## As2 Ca1 Ni2 Sc1 (space group P63/mmc)
r2SCAN, from the optical spectrum results
Drude plasma frequency: 3.55 eV